Computed values

Si3Ge (P-4m2) at a substitutional As doping level of 1.5×10²¹/cm³ (4.17% of Si positions), ordered alloy, periodic array of neutral dopants, site beside 2 Si and 2 Ge, at the undoped r2SCAN lattice, site symmetry mm2 by r²SCAN (remark: not checked against measurements; another form is close in energy, and other methods may prefer it; rough, as the carriers share unlike valleys) → average linear lattice strain if the cell were allowed to relax 0.056 %, lattice strain parallel to c on releasing the cell constraint 0.109 %, fractional change in lattice spacing normal to c if the supercell were relaxed 0.029 %, linear lattice strain per unit dopant concentration 0.37 Å³, calculated band gap change due to dopant-induced lattice strain alone 0.000 eV
Si3Ge (P-4m2) with Sn on 12.5% of the Ge sites (1.5×10²¹ cm⁻³), ordered alloy, periodic array of neutral dopants, at the undoped r2SCAN lattice by r²SCAN (remark: not checked against measurements) → average linear lattice strain if the cell were allowed to relax 0.506 %, lattice strain parallel to c on releasing the cell constraint 0.525 %, fractional change in lattice spacing normal to c if the supercell were relaxed 0.496 %, linear lattice strain per unit dopant concentration 3.35 Å³, calculated band gap change due to dopant-induced lattice strain alone 0.032 eV
SnO2 (P42/mnm) at a substitutional Ta doping level of 5.7×10²⁰/cm³ (2.08% of Sn positions), periodic array of neutral dopants, at the undoped r2SCAN lattice by r²SCAN (remark: not checked against measurements) → average linear lattice strain if the cell were allowed to relax 0.108 %, lattice strain parallel to c on releasing the cell constraint 0.105 %, fractional change in lattice spacing normal to c if the supercell were relaxed 0.110 %, linear lattice strain per unit dopant concentration 1.88 Å³, calculated band gap change due to dopant-induced lattice strain alone -0.038 eV
InP (F-43m) with S on 6.25% of the P sites (1.2×10²¹ cm⁻³), periodic array of neutral dopants, at the undoped r2SCAN+rVV10 lattice by r²SCAN (remark: not checked against measurements; rough, as the carriers share unlike valleys) → average linear lattice strain if the cell were allowed to relax 0.346 %, linear lattice strain per unit dopant concentration 2.82 Å³, calculated band gap change due to dopant-induced lattice strain alone -0.061 eV